Q: What does LAK give for tetragonal Sr₃NbHf₂O₉ [P4/mmm] (remark: doubtful: it includes the strain energy of another functional's geometry)?
A: The formation energy is -3.53 eV per atom.

Q: What does r2SCAN+rVV10 give for Hg4SSe2Te [Cm] (remark: doubtful: it includes the strain energy of another functional's geometry)?
A: The formation energy is -0.15 eV per atom.

Q: What does GGA-PBE give for monoclinic Sn₂Ge₃SeTe₄ [Cm] (remark: doubtful: it includes the strain energy of another functional's geometry)?
A: The formation energy is -0.17 eV per atom.

Q: What does PBE+U give for Sr2CuCrF10 [P-1]?
A: The formation energy is -3.19 eV per atom.

Task: estimate the GGA-PBE result for InGaZnO4 [R3m].
Answer: formation energy -1.64 eV per atom

Q: What does PET-OMat-S+D3(BJ) (machine-learned potential) give for rhombohedral PbTiI₆ [R3]?
A: The formation energy is -1.00 eV per atom.

Q: What does GGA-PBEsol give for trigonal InGaAl₂P₄ [P3m1]?
A: The formation energy is -0.41 eV per atom.

Q: What does GGA-PBEsol give for orthorhombic InAgO [Cmme]?
A: The formation energy is -0.32 eV per atom.

Task: estimate the GGA-PBE result for orthorhombic Pt₄Ni₂Ge₃ [Amm2].
Answer: formation energy -0.35 eV per atom

Q: What does rev-vdW-DF2 give for GeSi2C3 [P3m1]?
A: The formation energy is 0.82 eV per atom.

Task: estimate the PET-MAD-S 1.6 (machine-learned potential) result for monoclinic ScLuF₆ [P2/m].
Answer: formation energy -4.27 eV per atom

Task: estimate the GGA-PBE result for CoPtSSe [P-6m2] (remark: not the ground state).
Answer: formation energy -0.03 eV per atom

Task: estimate the GGA-PBE result for rhombohedral WPtS₄ [R3m] (remark: doubtful: it includes the strain energy of another functional's geometry).
Answer: formation energy -0.27 eV per atom

Q: What does PBE+D2 give for α-GeSe [Pnma] (remark: doubtful: it includes the strain energy of another functional's geometry)?
A: The formation energy is -0.25 eV per atom.
Experiment gives it a formation enthalpy of -50.3 kJ/mol (298.15 K, fluorine combustion calorimetry).

Task: estimate the optB86b-vdW result for cubic Ca₂SbPO₆ [Fm3̄m] (remark: doubtful: it includes the strain energy of another functional's geometry).
Answer: formation energy -2.27 eV per atom

Q: What does GGA-PBE give for orthorhombic HfZr₂NbN₄ [Cmmm] (remark: doubtful: it includes the strain energy of another functional's geometry)?
A: The formation energy is -1.54 eV per atom.